Calculated properties

MgZn4S3Se2 [R3m, no. 160] by rSCAN -> electron effective mass 0.19 mₑ
Ru3Co [Imm2, no. 44], -1.5% uniaxial strain along [010] by GGA-PBEsol -> DOS near E_F (about ±0.2 eV) 1.007 states/eV per atom, mean carrier speed at the Fermi energy 4.010 10⁵ m/s, spin polarization ratio near the Fermi energy 4.27 %, largest atomic spin magnetic moment 0.695 μ_B, energy relative to the unstrained structure 4.865 meV per atom, uniaxial stress (tension positive) -8.165 GPa